| crystal | case | theory | remark | excess energy of the P↑ state over the P↓ state [J m⁻²] |
|---|---|---|---|---|
| wurtzite Al0.67Sc0.33N(0001) film sandwiched between Ti-terminated TiN(111) electrodes under short-circuit conditions | 8 cation planes thick, ordered alloy with zigzag chains of the rarer cation, rock-salt TiN strained to fit the film, single domain, with 1/3 O added for each outermost cation at its top interface | LDA on r²SCAN+rVV10 geometries | not checked against measurements; the electrode is strained by up to 5.6%; an interface reacted | -0.39 |